{"compound": "In2PbCl2Br2", "space_group": "C2/m", "method": "rVV10", "effective mass of electrons [m₀]": 0.50}
{"compound": "RbLi2BN2", "space_group": "I4/mmm, no. 139", "method": "DFT-PBEsol", "effective mass of electrons [m₀]": 0.44}
{"compound": "RbKTl2Cu4Te4", "space_group": "C2/m, no. 12", "method": "DFT-PBEsol", "remark": "doubtful", "effective mass of electrons [m₀]": 0.37}
{"compound": "BiAlSb2S6", "space_group": "R3m, no. 160", "method": "HSE06+D3(BJ)", "remark": "doubtful", "effective mass of electrons [m₀]": 0.31}
{"compound": "BaPb2Te3", "space_group": "P-3m1, no. 164", "method": "AM05", "effective mass of electrons [m₀]": 0.18}
{"compound": "KLuO2", "space_group": "P63/mmc, no. 194", "method": "DFT-HSE06", "effective mass of electrons [m₀]": 0.41}
{"compound": "CdInAlO4", "space_group": "Imma", "method": "DFT-PBEsol", "effective mass of electrons [m₀]": 0.22}
{"compound": "AgZnVS2O2", "space_group": "C2, no. 5", "method": "BLYP", "effective mass of electrons [m₀]": 1.16}